| compound | space group | system | theory | remark | result |
|---|---|---|---|---|---|
| Re | P63/mmc | Re vacancy at the I2 stacking fault on (0001) | RPBE on r2SCAN geometries | not checked against measurements; the reference site may not be converged | segregation energy at the site closest to the fault plane (negative = bound) -0.018 eV; ΔE_seg (most favorable site near the fault, negative = segregation favored) -0.038 eV |
| AlN with 8.33% cation-site Y doping in the layered-hexagonal (h-BN-type) phase, layers held planar | - | relaxed lattice parameters and positions (zero stress), one Al44Y4N48 SQS, no configurational averaging | PBEsol | not checked against measurements | energy above the wurtzite phase 176.0 meV per formula unit |
| α-Si3N4 | P31c | In dopant on a Si site, 6c site, 4 nitrogen neighbours, average distance 1.74 Å, chemical potentials fixed at the pure-element values | r2SCAN with HSE06 band edges | not converged with the cell's size; not checked against measurements | formation energy with the Fermi level at midgap 4.01 eV; most stable charge state with the Fermi level at midgap -1 e |
| a-GaZnO (Ga:Zn = 2:1) | - | O atom (bonded to 2 Ga and 1 Zn; 3.97 Å from the defect) at interstitial H (charge -1; as H on metal; nearest metals Zn at 1.6 Å, Zn at 1.7 Å, Zn at 2.4 Å, Zn at 2.8 Å and Ga at 3.5 Å) | r2SCAN | not checked against measurements; a learned potential made the glass; usually not the lowest form at this charge; includes a lasting rearrangement of the glass; without the cell's charged background, about 0.2 eV higher per unit of positive charge; with the core hole its sign may differ | initial-state O 1s core-level binding energy shift relative to the O average in the defect-free film -0.45 eV; initial-state contribution to the O 1s binding energy shift, referenced to the same atom with no defect present 0.02 eV |
| I-atom loss on electron ionization of gaseous SiClBrI (products: SiClBr⁺ + I + 2 e⁻) | - | - | B2GP-PLYP-D3(BJ)//ωB97X-D3(BJ) | not checked against measurements | thermodynamic energy threshold E_thr at 0 K 10.79 eV |
| wz-AlN:Ga,La with 16.7% Ga and 16.7% La as percentages of all cation sites | - | relaxed lattice parameters and positions (zero stress), one Al32Ga8La8N48 SQS, no configurational averaging | PBEsol | not checked against measurements | cell length a 3.260 Å; c-axis lattice parameter 5.212 Å |
| cubic W | Im-3m | vacancy-assisted Ru migration, substitutional on the W site, paired with V_W | RPBE on r2SCAN geometries | the same calculation in r2SCAN missed its lab check on differences between solutes | activation energy of diffusion with equilibrium vacancies 4.35 eV; Q at fixed vacancy concentration 1.11 eV |
| (2,4-dimethylpentadienyl)(ethylcyclopentadienyl)ruthenium adsorbed on α-cristobalite SiO2(101) with 2.4 OSiMe3 and 2.4 OH per nm² | - | associative (non-dissociative) adsorption at 0.61 nm⁻² | HSE06-D3//r2SCAN+rVV10 | not checked against measurements; distant slab atoms move, so it may depend on the cell's size; one of several forms of this termination | ΔE_ads (negative means binding) -0.63 eV |
| amorphous multicomponent oxide with In, Ga and Zn cations in a mole ratio of 1:3:2 | - | O atom (bonded to 2 Ga and 1 Zn; 3.64 Å from the defect) at interstitial H (charge +1; as a hydroxyl; nearest metals Ga at 2.4 Å, Zn at 2.5 Å, Zn at 2.8 Å, Zn at 2.9 Å and Zn at 2.9 Å) | HSE06 on r2SCAN geometries | such values missed their lab check; a learned potential made the glass | oxygen-17 quadrupolar coupling C_Q 5.07 MHz |
| gas-phase reaction Si(OCH3)3(CH2CH2CH3) + Si(NH2)4 → Si(NH2)3(NHSi(OCH3)2(CH2CH2CH3)) + CH3OH | - | second reactant: a molecular model of an amino group; surface modeled: silicon nitride | transition-state theory with Eckart tunneling on ωB97M-V//ωB97X-D3(BJ) | not checked against measurements | base-10 logarithm of the high-pressure-limit probability of reaction per collision at 100 °C -22.1; base-10 logarithm of the high-pressure-limit probability of reaction per collision at 200 °C -19.0; base-10 logarithm of the high-pressure-limit probability of reaction per collision at 300 °C -16.9; base-10 logarithm of the high-pressure-limit probability of reaction per collision at 400 °C -15.4 |
| gas-phase reaction CoCp(CO)2 + C6H5OH → Co(OC6H5)(CO)2 + CpH | - | second reactant: a molecular model of a phenolic hydroxyl; surface modeled: an oxidised carbon mask, or a resist | ωB97X-D3(BJ) | a ground state's spin is unsure | r(Co–O) for the bond formed in the first product 1.84 Å; Mayer bond index for the Co-O bond formed in the first product 0.71; Hirshfeld charge of Co in the first product 0.23 e |
| sinoite (Si2N2O) | - | vacant O site, N↑ − N↓ equivalent to 0 μB at q = 0 and 1 μB at q = -1 | r2SCAN | such values missed their lab check | reorganisation energy λ for q = 0, starting at the q = -1 equilibrium geometry 1.04 eV; Huang–Rhys factor on the q = 0 potential energy surface, starting from the q = -1 structure 16; effective phonon frequency ħΩ for charge state 0 in the 0/-1 configuration coordinate diagram 58 meV; reorganisation energy λ for q = -1, starting at the q = 0 equilibrium geometry 0.92 eV; Huang–Rhys factor on the q = -1 potential energy surface, starting from the q = 0 structure 14; effective phonon frequency ħΩ for charge state -1 in the 0/-1 configuration coordinate diagram 58 meV |